crystal & system & theory & remark & ¹¹⁵In isotropic hyperfine coupling constant [MHz] & principal value of A(¹¹⁵In) with the smallest magnitude [MHz] & principal hyperfine parameter A$_{ii}$ of ¹¹⁵In (second largest in magnitude) [MHz] & principal value of A(¹¹⁵In) with the largest magnitude [MHz] \\
\hline
amorphous InGaZnO$_4$ generated with a cooling rate of 270 K/ps & In atom (neighbours O at 2.10, 2.16, 2.22, 2.23, 2.24 and 2.27 Å; nearest metal Zn at 3.10 Å; 5.0 Å from the defect) at an O vacancy (charge +1; the missing O was bonded to 2 In, 1 Ga and 1 Zn; nearest metals Ga at 1.9 Å, Zn at 2.0 Å, In at 2.2 Å, In at 2.3 Å and Ga at 3.7 Å) & r2SCAN & not checked against measurements; a learned potential made the glass; it may ionize in a larger cell; this method's Ga and In couplings were 30 to 70% too small in two measured radicals; the isotropic part lacks core polarization; this form is never the stable one in HSE06 & 256 & 253 & 254 & 262 \\
amorphous In-Ga-Zn oxide (In:Ga:Zn = 3:1:2) & In atom (neighbours O at 2.05, 2.11, 2.17, 2.21 and 2.25 Å; nearest metal Zn at 3.09 Å; 4.68 Å from the defect) at an O vacancy (charge +1; the missing O was bonded to 2 In, 1 Ga and 1 Zn; nearest metals In at 1.7 Å, In at 1.9 Å, Ga at 2.2 Å, Zn at 3.0 Å and Ga at 3.4 Å) & r2SCAN & not checked against measurements; a learned potential made the glass; it may ionize in a larger cell; this method's Ga and In couplings were 30 to 70% too small in two measured radicals; the isotropic part lacks core polarization; this form is never the stable one in HSE06 & 67.2 & 66.2 & 66.5 & 68.8 \\
amorphous multicomponent oxide with In, Ga and Zn cations in a mole ratio of 2:1:3 & In atom (neighbours O at 2.10, 2.15, 2.16, 2.24, 2.25 and 2.61 Å; nearest metal Zn at 3.07 Å; 4.89 Å from the defect) at an O vacancy (charge +1; the missing O was bonded to 1 In and 2 Zn; nearest metals In at 1.4 Å, Zn at 2.5 Å, Zn at 2.8 Å, In at 3.0 Å and Zn at 3.2 Å) & r2SCAN & not checked against measurements; a learned potential made the glass; this method's Ga and In couplings were 30 to 70% too small in two measured radicals; the isotropic part lacks core polarization; this form is never the stable one in HSE06 & 50.3 & 49.3 & 49.5 & 52.0 \\
amorphous multicomponent oxide with In, Ga and Zn cations in a mole ratio of 2:1:1 & In atom (neighbours O at 2.09, 2.12, 2.19, 2.24 and 2.33 Å; H at 2.07 Å; nearest metal Zn at 3.05 Å; 2.07 Å from the defect) at interstitial H (charge 0; as H on metal; nearest metals Zn at 1.7 Å, In at 2.1 Å, Zn at 2.6 Å, In at 2.8 Å and In at 3.0 Å) & LAK on r2SCAN geometries & a learned potential made the glass; the structure isn't a minimum in HSE06; the isotropic part lacks core polarization; this form is never the stable one in HSE06 & -99.0 & -80.0 & -106 & -109 \\
amorphous In-Ga-Zn oxide (In:Ga:Zn = 4:2:3) & In atom (neighbours O at 2.07, 2.09, 2.13, 2.20 and 2.29 Å; H at 2.38 Å; nearest metal In at 2.92 Å; 2.38 Å from the defect) at interstitial H (charge 0; as H on metal; nearest metals Zn at 1.7 Å, In at 2.4 Å, Zn at 3.0 Å, In at 3.2 Å and Zn at 3.2 Å) & r2SCAN & a learned potential made the glass; the structure isn't a minimum in HSE06; this method's Ga and In couplings were 30 to 70% too small in two measured radicals; the isotropic part lacks core polarization; this form is never the stable one in HSE06 & -110 & -96.0 & -116 & -118 \\
amorphous indium-gallium oxide (1:2 In:Ga) & In atom (neighbours O at 1.99, 2.04 and 2.10 Å; nearest metal Ga at 2.82 Å; 2.17 Å from the defect) with the most spin in its sphere at an O vacancy (charge +1; the missing O was bonded to 1 In and 2 Ga; nearest metals Ga at 1.5 Å, Ga at 2.1 Å, In at 2.2 Å, Ga at 3.4 Å and Ga at 3.4 Å) & LAK on r2SCAN geometries & not checked against measurements; a learned potential made the glass; the isotropic part lacks core polarization; this form is never the stable one in HSE06 & 1628 & 1528 & 1531 & 1827 \\
amorphous In-Ga-Zn oxide (In:Ga:Zn = 1:1:2) & In atom (neighbours O at 2.07, 2.08, 2.11 and 2.12 Å; nearest metal Zn at 2.91 Å; 4.34 Å from the defect) at an O vacancy holding one H (charge 0; as H on metal; the missing O was bonded to 1 In, 1 Ga and 2 Zn; nearest metals In at 2.0 Å, In at 2.0 Å, Zn at 2.1 Å, Ga at 2.6 Å and Zn at 3.3 Å) & r2SCAN & not checked against measurements; a learned potential made the glass; it may ionize in a larger cell; this method's Ga and In couplings were 30 to 70% too small in two measured radicals; the isotropic part lacks core polarization; this form is never the stable one in HSE06 & 171 & 170 & 170 & 174 \\
amorphous multicomponent oxide with In, Ga and Zn cations in a mole ratio of 2:1:2 & In atom (neighbours O at 2.10, 2.12, 2.12, 2.23, 2.28 and 2.46 Å; nearest metal Ga at 2.93 Å; 5.3 Å from the defect) at an O vacancy (charge +1; the missing O was bonded to 2 In and 1 Ga; nearest metals In at 1.7 Å, In at 2.1 Å, Ga at 2.1 Å, Ga at 3.2 Å and Zn at 3.4 Å) & LAK on r2SCAN geometries & not checked against measurements; a learned potential made the glass; it may ionize in a larger cell; the isotropic part lacks core polarization; this form is never the stable one in HSE06 & 73.9 & 71.3 & 71.5 & 78.8 \\